Simulation summary

At the PBE level, HgZnSSe (R3m, rhombohedral) shows a volume of 25.1 Å³/atom. According to optB88-vdW, ScAl2N3 (I-4m2, tetragonal) (remark: doubtful: it includes the strain energy of another functional's geometry) has a formation energy of -1.65 eV/atom. At the PBEsol level, calcite CaCO3 (R-3c) (-1.5% uniaxial strain along [0001]) shows a lowest optical phonon at the zone centre (negative if imaginary) of 94.58 cm⁻¹, a mean lattice thermal conductivity at 300 K of 3.089 W/(m K), a lattice thermal conductivity across the c axis at 300 K of 3.067 W/(m K), a lattice thermal conductivity along the c axis at 300 K of 3.133 W/(m K) and a mean lattice thermal conductivity at 300 K with a single isotope of each element of 3.098 W/(m K). Measurements on unstrained CaCO3 (R-3c) find a thermal conductivity of 0.046 W/(cm K) (single crystal, in the basal plane, at 273 or 293 K). Measurements on unstrained CaCO3 (calcite, R-3c) find a thermal conductivity of 4.5 W/(m K) (ceramic, 298 K) and a thermal conductivity of 5.4 W/(m K) (single crystal, along c, 273 K). At the MACE-MPA-0 (machine-learned potential) level, B2 PdCu shows a bulk modulus of 144 GPa.